crystal & space group & functional & volume-normalized absorption cross section of a small nanosphere in water (400–700 nm) [μm²/μm³] & volume-normalized absorption cross section of a small nanosphere in water (700–1350 nm) [μm²/μm³] \\
\hline
CeRh3B2 & P6/mmm & DFT (r2SCAN) & 14 & 4.3 \\
Sc4Rh2Pt3 & C2/m & DFT (r2SCAN) & 16 & 5.9 \\
Y2Au4AlSi3 & P-4m2 & DFT (r2SCAN) & 13 & 6.4 \\
Ca3Ag8Zn3 & Immm & DFT (r2SCAN) & 23 & 2.5 \\
MoGaAl4 & P6322 & DFT (r2SCAN) & 6.4 & 2.9 \\
ScMg3Cu8 & P3m1 & DFT (r2SCAN) & 20 & 3.2 \\
CuRh2Se4 & C2/m & DFT (r2SCAN) & 16 & 5.8 \\
NiPd3Cu4 & P4/mmm & DFT (r2SCAN) & 19 & 4.4 \\
LaCu2Sb2O4Te2 & I4/mmm & r2SCAN+rVV10 & 12 & 10 \\
LaRhPtIn2 & P4/nmm & DFT (r2SCAN) & 21 & 6.1 \\
Co2TiIn & P4/mmm & DFT (r2SCAN) & 8.8 & 3.7 \\
Y4SbTe3 & Pm-3m & r2SCAN+rVV10 & 16 & 24 \\